First-principles data

r2SCAN+rVV10 run on (0001)-oriented WZ GaN between two shorted SrVO3(001) electrodes terminated by VO2 planes, 8 cation planes thick, cubic perovskite SrVO3 strained to fit the film, abrupt single-domain model, at the interface that the polarization points toward (remark: not checked against measurements; an electrode reconstructed) finished: number of contacts from film Ga to electrode O, normalized by interface area = 9.1 per nm², min. contact length (film Ga to electrode O) = 1.96 angstrom, interatomic distance averaged over Ga(film)···O(electrode) contacts = 1.96 angstrom, number of contacts from film Ga to electrode V, normalized by interface area = 20.5 per nm², min. contact length (film Ga to electrode V) = 2.47 angstrom, interatomic distance averaged over Ga(film)···V(electrode) contacts = 3.00 angstrom